Computed values

Formula; Symmetry; Case; Functional; Remark; Result
B adatom on Ag(111); -; -; DFT-PBEsol; not checked against measurements; adsorption energy referenced to the isolated gas-phase atom (negative if bound) -3.712 eV
tetragonal SrTiO3; I4/mcm; vacancy of Sr next to interstitial H, charge -1, atom: O with 1 H at 0.97 Å, 2 Ti at 2.11 Å and 2 Sr at 2.78 to 2.80 Å, 1.0 Å from the defect; r2SCAN ΔSCF; such values missed their lab check; "O 1s binding energy shift with respect to the corresponding site in the pristine bulk 2.08 eV; O 1s XPS chemical shift vs. the mean of all oxygen sites in the defect-free crystal 2.07 eV; O 1s initial-state CLS vs. the equivalent site in defect-free bulk 1.02 eV; final-state contribution to the O 1s core-level shift relative to the same site in the perfect crystal 1.06 eV"
InGaZnO4 (amorphous); -; "Ga atom (bonded to 4 O; 3.18 Å from the defect) at an O vacancy (charge 0; the missing O was bonded to 1 Ga and 2 Zn; nearest metals Ga at 1.5 Å, Zn at 1.5 Å, Zn at 2.2 Å, Ga at 3.2 Å and Ga at 3.6 Å)"; DFT-r2SCAN; "not checked against measurements; a learned potential made the glass; with the core hole its sign may differ"; "initial-state Ga 1s core-level binding energy shift relative to the Ga average in the defect-free film 0.16 eV; initial-state chemical shift of the Ga 1s XPS binding energy from the same atom's defect-free value -0.09 eV"
gas-phase reaction Al(CH3CH(CH3)O)(CH3)2 + SiH3OH → Al(CH3CH(CH3)O)(OSiH3)(CH3) + CH4; -; "second reactant: a molecular model of a lone silanol, in its smallest model; surface modeled: silica"; ωB97M-V//ωB97X-D3(BJ); -; "Eckart transmission coefficient for the highest-energy transition state at 100 °C 1; Eckart transmission coefficient for the highest-energy transition state at 200 °C 1; Eckart transmission coefficient for the highest-energy transition state at 300 °C 1; Eckart transmission coefficient for the highest-energy transition state at 400 °C 1"
non-crystalline Ta2O5 with 4.7 surface OH groups per square nanometer; -; "reaction C4H10O3P* + H2 → BuPO3H2 + H* at a full inhibitor layer of butylphosphonic acid (bound by BuPO3H2 + OH* → PC4H10O3* + H2O; 4.7 per nm²), A = 1.27 nm² per cell"; r2SCAN+rVV10; "one patch of a glass that a learned potential made; the reference surface relaxed to a lower form; the slab has a lower form"; interatomic distance across the newly formed H–Ta bond in the relaxed product 1.78 Å
wurtzite GaN alloyed with Mg and Ta at 8.33% and 4.17% of the cation sites, respectively; -; zero stress, one Ga42Mg4Ta2N48 special quasirandom structure (SQS); r2SCAN+rVV10; -; "average Born effective charge of Ga perpendicular to the c axis 2.66 e; mean BEC of Ga along c 2.78 e; average Born effective charge of Mg perpendicular to the c axis 1.90 e; mean BEC of Mg along c 2.00 e; average Born effective charge of Ta perpendicular to the c axis 3.54 e; mean BEC of Ta along c 4.17 e"
diamond cubic Si; -; cadmium in an interstitial position (Cd_i), charge +1, spin 1/2, about Td symmetry, nucleus: Si with 4 Si at 2.35 Å, 9.73 Å from the atom with the most spin, mean of 12 alike; r2SCAN on HSE06 geometries; "this charge is never the stable one; probably depends on the cell's size; the isotropic part lacks core polarization"; "²⁹Si isotropic hf coupling (Axx + Ayy + Azz)/3 -3.75 MHz; axial spin-dipolar term b of the ²⁹Si A-tensor (A∥ = a_iso + 2b) -0.32 MHz"
polar orthorhombic (Pca21) HfO2 with Yb on 6.25% of the cation sites and compensating vacancies on 1.56% of the O sites; -; stress-free, one quasi-random Hf30Yb2O63 cell, uniform polarization reversal with oxygen crossing the cation planes, through Pbcm; HSE06 on r2SCAN+rVV10 geometries; not checked against measurements; energy barrier to polarisation reversal, ΔEb 196.4 meV per formula unit
interstitial H in amorphous In-Zn oxide (In:Zn = 5:1); -; 174-atom sample no. 5; HSE06 (relaxed in HSE06) + transition-state theory with r2SCAN prefactors; "a learned potential made the glass; the activation energy is too high, to judge by measurements"; "lg(D / cm² s⁻¹) at 100 °C for q = +1 -18.3; lg(D / cm² s⁻¹) at 200 °C for q = +1 -14.6; lg(D / cm² s⁻¹) at 300 °C for q = +1 -12.1; lg(D / cm² s⁻¹) at 400 °C for q = +1 -10.3"
bond cleavage in isolated HfF(NH2)⁻ giving HfF + NH2⁻; -; -; ωB97M-V//ωB97X-D3(BJ); not checked against measurements; energy of dissociation at 0 K 4.05 eV
a Ga dangling bond (backed by three N) near the interface of SiO2 on the polar faces of GaN; -; 0.7 Å into the GaN from interface 1, the Ga face, (0001), of GaN against SiO2; DFT-HSE06; "one site in one model; this method failed its lab check on Si and SiC"; spacing of the (q/q−1) and (q+1/q) charge transition levels, U_eff = ε(q/q−1) − ε(q+1/q), at q = 0 0.76 eV
Ge1 Rh1 Sc1; P-62m, no. 189; structure optimized with r2SCAN; r2SCAN + SOC; -; "ρλ along the a axis at constant λ 89.7 ×10⁻¹⁶ Ω m²; ρλ along the c axis at constant λ 6.95 ×10⁻¹⁶ Ω m²; resistivity times electron mean free path (same λ for all states, from the directional mean of the conductivity) 18.1 ×10⁻¹⁶ Ω m²"
SiHCl adsorbed on Ni/Si-terminated NiSi(010) (axes b < a < c); -; -; rev-vdW-DF2; -; "net Bader charge of the adsorbate -0.14 e; ΔWF on adsorption, 1.16 nm² per adsorbate 0.17 eV; harmonic ν_max of the adsorbate 1520 cm^-1"
the gas-phase dissociative ionization e⁻ + Ir(CNMe) → Ir + CNMe⁺ + 2 e⁻; -; CNMe: methyl isocyanide; PBE0-D3(BJ)//ωB97X-D3(BJ); not checked against measurements; 0 K thermochemical threshold energy 14.02 eV
Ni_6 cluster on α-cristobalite SiO2(101) functionalized with F at 4.9 per nm²; -; putative global minimum, unreacted with the surface; DFT-PBEsol; "the same calculation in r2SCAN+rVV10 missed its lab check; an atom lies within the surface; includes the cost of raising sunken adatoms to the surface; rests on an intact structure that is metastable against reacting with the surface"; binding energy per atom relative to isolated adatoms (positive = bound) 1.44 eV
amorphous AlN; -; one He atom, at one cell's bottleneck, in a ring of 4 Al and 4 N atoms, centred 1.26 Å from the nearest atom of the undisturbed glass, closest contact He to Al 2.00 Å; r2SCAN+rVV10; "a learned potential made the glass; bonds of the glass change"; "length of the jump through the saddle point 5.1 Å; largest shift in position of a glass atom from before to after the hop 0.7 Å; saddle-point energy of that single hop relative to its higher-energy endpoint (lower-precision settings) 1.31 eV; ΔE‡ for that one hop from the deeper to the shallower site (coarser settings) 1.88 eV"